Simulation summary

We ran HSE06 on r2SCAN geometries on an O atom (neighbours Zn at 1.95 Å (which has 4 O), In at 2.18 Å (4 O), In at 2.19 Å (6 O), In at 2.23 Å (5 O); 2.85 Å from the defect) at an O vacancy (charge +1; the missing O was bonded to 2 In and 2 Zn; nearest metals Zn at 1.9 Å, In at 2.0 Å, In at 2.5 Å, Zn at 3.0 Å and Ga at 3.4 Å) in amorphous In-Ga-Zn oxide (In:Ga:Zn = 1:1:2) (remark: not checked against measurements; a learned potential made the glass; this form is never the stable one in HSE06) and found that its isotropic component of the ¹⁷O hyperfine tensor is -60.8 MHz, its principal ¹⁷O hyperfine coupling constant of smallest magnitude is -51.1 MHz, its ¹⁷O hyperfine coupling Ayy (intermediate-magnitude principal value) is -51.1 MHz and its principal value of A(¹⁷O) with the largest magnitude is -80.2 MHz.
When an O atom (neighbours Ga at 1.86 Å (which has 3 O), In at 2.10 Å (5 O), In at 2.16 Å (5 O); 3.18 Å from the defect) at an O vacancy holding one H (charge 0; as H on metal; the missing O was bonded to 2 In and 1 Ga; nearest metals In at 1.9 Å, In at 2.0 Å, Ga at 2.7 Å, In at 3.4 Å and In at 3.6 Å) in amorphous In-Ga-O with In:Ga = 2:1 is calculated with r²SCAN (remark: not checked against measurements; a learned potential made the glass; it may ionize in a larger cell; this form is never the stable one in HSE06), the isotropic component of the ¹⁷O hyperfine tensor is -39.1 MHz, the principal ¹⁷O hyperfine coupling constant of smallest magnitude is -25.4 MHz, the ¹⁷O hyperfine coupling Ayy (intermediate-magnitude principal value) is -26.1 MHz and the principal value of A(¹⁷O) with the largest magnitude is -65.8 MHz.
We ran HSE06 on r2SCAN geometries on an O atom (neighbours Zn at 1.92 Å (which has 3 O), Zn at 1.94 Å (4 O), Zn at 1.97 Å (4 O), Zn at 2.04 Å (5 O); 2.49 Å from the defect) at interstitial H (charge 0; as H on metal; nearest metals Zn at 1.8 Å, Zn at 1.8 Å, Zn at 2.6 Å, Zn at 2.7 Å and Zn at 3.1 Å) in amorphous Ga-Zn-O with Ga:Zn = 1:5 (remark: a learned potential made the glass; the structure isn't a minimum in HSE06; this form is never the stable one in HSE06) and found that its isotropic component of the ¹⁷O hyperfine tensor is -10.3 MHz, its principal ¹⁷O hyperfine coupling constant of smallest magnitude is 19.1 MHz, its ¹⁷O hyperfine coupling Ayy (intermediate-magnitude principal value) is 19.6 MHz and its principal value of A(¹⁷O) with the largest magnitude is -69.5 MHz.
We ran LAK on r2SCAN geometries on an O atom (neighbours Zn at 2.03 Å (which has 4 O), In at 2.14 Å (5 O), In at 2.15 Å (6 O), In at 2.26 Å (4 O); 3.28 Å from the defect) at an O vacancy holding one H (charge 0; as H on metal; the missing O was bonded to 2 In, 1 Ga and 1 Zn; nearest metals In at 1.7 Å, Zn at 1.9 Å, Ga at 2.5 Å, In at 2.7 Å and Zn at 3.9 Å) in amorphous In-Ga-Zn oxide (In:Ga:Zn = 1:2:1) (remark: not checked against measurements; a learned potential made the glass; this form is never the stable one in HSE06) and found that its isotropic component of the ¹⁷O hyperfine tensor is -56.8 MHz, its principal ¹⁷O hyperfine coupling constant of smallest magnitude is -47.0 MHz, its ¹⁷O hyperfine coupling Ayy (intermediate-magnitude principal value) is -47.2 MHz and its principal value of A(¹⁷O) with the largest magnitude is -76.3 MHz.
We ran r²SCAN on an O atom (neighbours Ga at 1.83 Å (which has 4 O), Ga at 1.87 Å (3 O), In at 2.19 Å (5 O); 3.03 Å from the defect) at an O vacancy (charge +1; the missing O was bonded to 1 In, 1 Ga and 1 Zn; nearest metals Ga at 1.9 Å, In at 2.1 Å, Zn at 2.2 Å, Ga at 3.6 Å and Ga at 3.7 Å) in amorphous InGaZnO4 generated with a cooling rate of 3 K/ps (remark: not checked against measurements; a learned potential made the glass; this form is never the stable one in HSE06) and found that its isotropic component of the ¹⁷O hyperfine tensor is -57.4 MHz, its principal ¹⁷O hyperfine coupling constant of smallest magnitude is -47.7 MHz, its ¹⁷O hyperfine coupling Ayy (intermediate-magnitude principal value) is -47.8 MHz and its principal value of A(¹⁷O) with the largest magnitude is -76.7 MHz.
When an O atom (neighbours Ga at 1.81 Å (which has 4 O), Ga at 1.85 Å (3 O), Zn at 2.00 Å (4 O); 2.78 Å from the defect) at an O vacancy (charge +1; the missing O was bonded to 1 In, 2 Ga and 1 Zn; nearest metals Ga at 1.7 Å, Zn at 2.2 Å, In at 2.6 Å, Ga at 2.8 Å and Ga at 3.1 Å) in a-In–Ga–Zn–O with cation ratio In:Ga:Zn = 1:3:6 is calculated with r²SCAN (remark: not checked against measurements; a learned potential made the glass; this form is never the stable one in HSE06), the isotropic component of the ¹⁷O hyperfine tensor is -34.5 MHz, the principal ¹⁷O hyperfine coupling constant of smallest magnitude is -25.0 MHz, the ¹⁷O hyperfine coupling Ayy (intermediate-magnitude principal value) is -25.4 MHz and the principal value of A(¹⁷O) with the largest magnitude is -53.1 MHz.
We ran r²SCAN on an O atom (neighbours Ga at 1.78 Å (which has 3 O), Ga at 1.90 Å (5 O), In at 2.20 Å (5 O); 2.95 Å from the defect) at an O vacancy (charge +1; the missing O was bonded to 1 In and 2 Ga; nearest metals Ga at 1.5 Å, Ga at 1.8 Å, In at 2.2 Å, Ga at 3.4 Å and In at 3.4 Å) in a-In–Ga–Zn–O with cation ratio In:Ga:Zn = 1:4:1 (remark: not checked against measurements; a learned potential made the glass; this form is never the stable one in HSE06) and found that its isotropic component of the ¹⁷O hyperfine tensor is -35.6 MHz, its principal ¹⁷O hyperfine coupling constant of smallest magnitude is -20.3 MHz, its ¹⁷O hyperfine coupling Ayy (intermediate-magnitude principal value) is -20.7 MHz and its principal value of A(¹⁷O) with the largest magnitude is -65.7 MHz.
We ran r²SCAN on an O atom (neighbours Ga at 1.85 Å (which has 4 O), Ga at 1.90 Å (3 O), Zn at 1.94 Å (5 O); 3.06 Å from the defect) at an O vacancy (charge +1; the missing O was bonded to 1 Ga and 3 Zn; nearest metals Ga at 2.0 Å, Zn at 2.2 Å, Zn at 2.3 Å, Zn at 2.7 Å and Zn at 3.3 Å) in amorphous Ga-Zn oxide (Ga:Zn = 1:2) (remark: not checked against measurements; a learned potential made the glass; this form is never the stable one in HSE06) and found that its isotropic component of the ¹⁷O hyperfine tensor is -62.2 MHz, its principal ¹⁷O hyperfine coupling constant of smallest magnitude is -52.8 MHz, its ¹⁷O hyperfine coupling Ayy (intermediate-magnitude principal value) is -52.9 MHz and its principal value of A(¹⁷O) with the largest magnitude is -80.9 MHz.
We ran LAK on r2SCAN geometries on an O atom (neighbours Ga at 1.87 Å (which has 4 O), Zn at 2.01 Å (5 O), In at 2.14 Å (4 O); 5.27 Å from the defect) at an O vacancy holding one H (charge 0; as H on metal; the missing O was bonded to 2 Ga and 1 Zn; nearest metals Ga at 1.9 Å, Zn at 1.9 Å, Ga at 2.5 Å, Ga at 3.2 Å and In at 3.4 Å) in amorphous In-Ga-Zn oxide (In:Ga:Zn = 1:3:2) (remark: not checked against measurements; a learned potential made the glass; this form is never the stable one in HSE06) and found that its isotropic component of the ¹⁷O hyperfine tensor is -108 MHz, its principal ¹⁷O hyperfine coupling constant of smallest magnitude is -92.0 MHz, its ¹⁷O hyperfine coupling Ayy (intermediate-magnitude principal value) is -92.0 MHz and its principal value of A(¹⁷O) with the largest magnitude is -141 MHz.
We ran LAK on r2SCAN geometries on an O atom (neighbours Ga at 1.86 Å (which has 4 O), Ga at 1.91 Å (4 O), Ga at 1.94 Å (3 O); 2.65 Å from the defect) at an O vacancy (charge +1; the missing O was bonded to 2 In and 1 Ga; nearest metals Ga at 1.8 Å, In at 2.5 Å, In at 2.5 Å, Zn at 2.9 Å and Ga at 3.0 Å) in a-In–Ga–Zn–O with cation ratio In:Ga:Zn = 2:3:1 (remark: not checked against measurements; a learned potential made the glass; it may ionize in a larger cell; this form is never the stable one in HSE06) and found that its isotropic component of the ¹⁷O hyperfine tensor is -79.4 MHz, its principal ¹⁷O hyperfine coupling constant of smallest magnitude is -71.1 MHz, its ¹⁷O hyperfine coupling Ayy (intermediate-magnitude principal value) is -71.4 MHz and its principal value of A(¹⁷O) with the largest magnitude is -95.8 MHz.
We ran LAK on r2SCAN geometries on an O atom (neighbours Ga at 1.83 Å (which has 4 O), In at 2.09 Å (4 O), Ga at 2.11 Å (5 O); 2.02 Å from the defect) at an O vacancy (charge +1; the missing O was bonded to 1 In and 2 Ga; nearest metals In at 1.9 Å, Ga at 1.9 Å, Ga at 2.3 Å, Ga at 3.1 Å and Ga at 3.7 Å) in amorphous In-Ga-O with In:Ga = 1:2 (remark: not checked against measurements; a learned potential made the glass; this form is never the stable one in HSE06) and found that its isotropic component of the ¹⁷O hyperfine tensor is -62.5 MHz, its principal ¹⁷O hyperfine coupling constant of smallest magnitude is -50.8 MHz, its ¹⁷O hyperfine coupling Ayy (intermediate-magnitude principal value) is -51.6 MHz and its principal value of A(¹⁷O) with the largest magnitude is -85.1 MHz.
We ran r²SCAN on an O atom (neighbours In at 2.12 Å (which has 5 O), In at 2.24 Å (6 O), In at 2.26 Å (5 O), In at 2.30 Å (6 O); 6.18 Å from the defect) at an O vacancy holding one H (charge 0; as H on metal; the missing O was bonded to 2 In and 2 Zn; nearest metals In at 2.0 Å, Zn at 2.1 Å, In at 2.2 Å, Zn at 2.3 Å and Zn at 3.0 Å) in amorphous In-Zn oxide (In:Zn = 1:1) (remark: not checked against measurements; a learned potential made the glass; it may ionize in a larger cell; this form is never the stable one in HSE06) and found that its isotropic component of the ¹⁷O hyperfine tensor is -54.0 MHz, its principal ¹⁷O hyperfine coupling constant of smallest magnitude is -42.3 MHz, its ¹⁷O hyperfine coupling Ayy (intermediate-magnitude principal value) is -42.7 MHz and its principal value of A(¹⁷O) with the largest magnitude is -77.1 MHz.
We ran r²SCAN on an O atom (neighbours Zn at 1.99 Å (which has 4 O), Zn at 2.06 Å (5 O), In at 2.10 Å (5 O), In at 2.19 Å (4 O); 3.26 Å from the defect) at an O vacancy (charge +1; the missing O was bonded to 2 In and 2 Zn; nearest metals In at 2.0 Å, Zn at 2.1 Å, In at 2.5 Å, Zn at 2.6 Å and Zn at 3.4 Å) in amorphous In-Zn oxide (In:Zn = 1:5) (remark: not checked against measurements; a learned potential made the glass; it may ionize in a larger cell; this form is never the stable one in HSE06) and found that its isotropic component of the ¹⁷O hyperfine tensor is -85.0 MHz, its principal ¹⁷O hyperfine coupling constant of smallest magnitude is -75.0 MHz, its ¹⁷O hyperfine coupling Ayy (intermediate-magnitude principal value) is -75.0 MHz and its principal value of A(¹⁷O) with the largest magnitude is -104 MHz.
When an O atom (neighbours Ga at 1.92 Å (which has 5 O), In at 2.22 Å (6 O), In at 2.32 Å (6 O), In at 2.39 Å (5 O); 2.55 Å from the defect) at interstitial H (charge 0; as H on metal; nearest metals Ga at 1.9 Å, Zn at 2.6 Å, Ga at 2.7 Å, Ga at 2.8 Å and In at 2.9 Å) in amorphous In-Ga-Zn oxide (In:Ga:Zn = 2:1:1) is calculated with LAK on r2SCAN geometries (remark: a learned potential made the glass; this form is never the stable one in HSE06), the isotropic component of the ¹⁷O hyperfine tensor is -11.4 MHz, the principal ¹⁷O hyperfine coupling constant of smallest magnitude is -5.0 MHz, the ¹⁷O hyperfine coupling Ayy (intermediate-magnitude principal value) is -5.2 MHz and the principal value of A(¹⁷O) with the largest magnitude is -24.0 MHz.
When an O atom (neighbours Ga at 1.84 Å (which has 3 O), Zn at 1.90 Å (4 O), Zn at 1.94 Å (4 O); 5.69 Å from the defect) at an O vacancy holding one H (charge 0; as H on metal; the missing O was bonded to 1 Ga and 3 Zn; nearest metals Zn at 1.7 Å, Zn at 2.0 Å, Ga at 2.2 Å, Zn at 2.3 Å and Ga at 3.3 Å) in amorphous Ga-Zn-O with Ga:Zn = 1:1 is calculated with LAK on r2SCAN geometries (remark: not checked against measurements; a learned potential made the glass; this form is never the stable one in HSE06), the isotropic component of the ¹⁷O hyperfine tensor is -51.9 MHz, the principal ¹⁷O hyperfine coupling constant of smallest magnitude is -40.9 MHz, the ¹⁷O hyperfine coupling Ayy (intermediate-magnitude principal value) is -41.2 MHz and the principal value of A(¹⁷O) with the largest magnitude is -73.7 MHz.
We ran r²SCAN on an O atom (neighbours In at 2.07 Å (which has 3 O), In at 2.16 Å (6 O), In at 2.28 Å (6 O), In at 2.36 Å (6 O); 3.08 Å from the defect) at an O vacancy (charge +1; the missing O was bonded to 3 In; nearest metals In at 1.8 Å, In at 2.0 Å, In at 2.2 Å, In at 3.6 Å and In at 3.6 Å) in amorphous In-Zn-O with In:Zn = 5:1 (remark: not checked against measurements; a learned potential made the glass; this form is never the stable one in HSE06) and found that its isotropic component of the ¹⁷O hyperfine tensor is -26.5 MHz, its principal ¹⁷O hyperfine coupling constant of smallest magnitude is -14.5 MHz, its ¹⁷O hyperfine coupling Ayy (intermediate-magnitude principal value) is -14.6 MHz and its principal value of A(¹⁷O) with the largest magnitude is -50.4 MHz.
When an O atom (neighbours Zn at 1.96 Å (which has 4 O), Zn at 1.97 Å (4 O), Zn at 2.01 Å (4 O), Zn at 2.02 Å (4 O); 2.6 Å from the defect) at interstitial H (charge 0; as H on metal; nearest metals Zn at 1.7 Å, In at 2.4 Å, Zn at 2.8 Å, In at 2.9 Å and Zn at 3.1 Å) in amorphous In-Zn oxide (In:Zn = 1:2) is calculated with r²SCAN (remark: a learned potential made the glass; the structure isn't a minimum in HSE06; this form is never the stable one in HSE06), the isotropic component of the ¹⁷O hyperfine tensor is -24.6 MHz, the principal ¹⁷O hyperfine coupling constant of smallest magnitude is -8.2 MHz, the ¹⁷O hyperfine coupling Ayy (intermediate-magnitude principal value) is -8.4 MHz and the principal value of A(¹⁷O) with the largest magnitude is -57.2 MHz.
We ran HSE06 on r2SCAN geometries on an O atom (neighbours Ga at 2.05 Å (which has 5 O), In at 2.08 Å (5 O), In at 2.14 Å (4 O); 2.84 Å from the defect) at an O vacancy (charge +1; the missing O was bonded to 3 In; nearest metals In at 1.9 Å, In at 2.2 Å, In at 2.3 Å, Ga at 3.0 Å and Zn at 3.1 Å) in a-In–Ga–Zn–O with cation ratio In:Ga:Zn = 4:2:3 (remark: not checked against measurements; a learned potential made the glass; it may ionize in a larger cell; this form is never the stable one in HSE06) and found that its isotropic component of the ¹⁷O hyperfine tensor is -48.8 MHz, its principal ¹⁷O hyperfine coupling constant of smallest magnitude is -38.2 MHz, its ¹⁷O hyperfine coupling Ayy (intermediate-magnitude principal value) is -38.5 MHz and its principal value of A(¹⁷O) with the largest magnitude is -69.7 MHz.
We ran r²SCAN on an O atom (neighbours Ga at 1.81 Å (which has 3 O), Ga at 2.01 Å (5 O), Ga at 2.11 Å (5 O); 3.0 Å from the defect) at an O vacancy holding one H (charge 0; as H on metal; the missing O was bonded to 3 Ga; nearest metals Ga at 1.3 Å, Ga at 1.7 Å, Ga at 2.8 Å, Ga at 3.3 Å and Ga at 3.5 Å) in amorphous Ga-Zn-O with Ga:Zn = 5:1 (remark: not checked against measurements; a learned potential made the glass; this form is never the stable one in HSE06) and found that its isotropic component of the ¹⁷O hyperfine tensor is -33.3 MHz, its principal ¹⁷O hyperfine coupling constant of smallest magnitude is -22.7 MHz, its ¹⁷O hyperfine coupling Ayy (intermediate-magnitude principal value) is -23.3 MHz and its principal value of A(¹⁷O) with the largest magnitude is -53.9 MHz.
We ran r²SCAN on an O atom (neighbours Ga at 1.85 Å (which has 4 O), Ga at 1.85 Å (4 O), Ga at 2.05 Å (4 O); 2.84 Å from the defect) at an O vacancy (charge +1; the missing O was bonded to 3 Ga; nearest metals Ga at 1.8 Å, Ga at 1.9 Å, Ga at 2.6 Å, Ga at 3.1 Å and Ga at 3.5 Å) in amorphous Ga2O3 (remark: not checked against measurements; a learned potential made the glass; this form is never the stable one in HSE06) and found that its isotropic component of the ¹⁷O hyperfine tensor is -90.0 MHz, its principal ¹⁷O hyperfine coupling constant of smallest magnitude is -80.0 MHz, its ¹⁷O hyperfine coupling Ayy (intermediate-magnitude principal value) is -80.0 MHz and its principal value of A(¹⁷O) with the largest magnitude is -111 MHz.
When an O atom (neighbours Ga at 1.90 Å (which has 3 O), In at 2.19 Å (6 O), In at 2.20 Å (6 O), Zn at 2.42 Å (6 O); 3.03 Å from the defect) at an O vacancy (charge +1; the missing O was bonded to 3 In and 1 Ga; nearest metals Ga at 1.8 Å, In at 2.4 Å, In at 2.4 Å, In at 2.5 Å and Ga at 3.6 Å) in a-In–Ga–Zn–O with cation ratio In:Ga:Zn = 2:1:2 is calculated with r²SCAN (remark: not checked against measurements; a learned potential made the glass; this form is never the stable one in HSE06), the isotropic component of the ¹⁷O hyperfine tensor is -34.7 MHz, the principal ¹⁷O hyperfine coupling constant of smallest magnitude is -24.9 MHz, the ¹⁷O hyperfine coupling Ayy (intermediate-magnitude principal value) is -25.1 MHz and the principal value of A(¹⁷O) with the largest magnitude is -54.3 MHz.
We ran HSE06 on r2SCAN geometries on an O atom (neighbours Ga at 1.84 Å (which has 4 O), Ga at 1.87 Å (4 O), Ga at 2.13 Å (4 O); 4.8 Å from the defect) at an O vacancy holding one H (charge 0; as H on metal; the missing O was bonded to 3 Ga; nearest metals Ga at 1.5 Å, Ga at 2.0 Å, Ga at 2.7 Å, Zn at 2.8 Å and Zn at 3.4 Å) in amorphous Ga-Zn-O with Ga:Zn = 2:1 (remark: not checked against measurements; a learned potential made the glass; this form is never the stable one in HSE06) and found that its isotropic component of the ¹⁷O hyperfine tensor is -160 MHz, its principal ¹⁷O hyperfine coupling constant of smallest magnitude is -148 MHz, its ¹⁷O hyperfine coupling Ayy (intermediate-magnitude principal value) is -148 MHz and its principal value of A(¹⁷O) with the largest magnitude is -185 MHz.
When an O atom (neighbours Ga at 1.84 Å (which has 3 O), Ga at 1.88 Å (4 O), In at 2.10 Å (5 O); 3.09 Å from the defect) at an O vacancy (charge +1; the missing O was bonded to 3 Ga; nearest metals Ga at 1.8 Å, Ga at 2.5 Å, Ga at 2.7 Å, In at 3.0 Å and Ga at 3.3 Å) in amorphous In-Ga-O with In:Ga = 1:1 is calculated with LAK on r2SCAN geometries (remark: not checked against measurements; a learned potential made the glass; it may ionize in a larger cell; this form is never the stable one in HSE06), the isotropic component of the ¹⁷O hyperfine tensor is -85.0 MHz, the principal ¹⁷O hyperfine coupling constant of smallest magnitude is -78.0 MHz, the ¹⁷O hyperfine coupling Ayy (intermediate-magnitude principal value) is -78.0 MHz and the principal value of A(¹⁷O) with the largest magnitude is -99.0 MHz.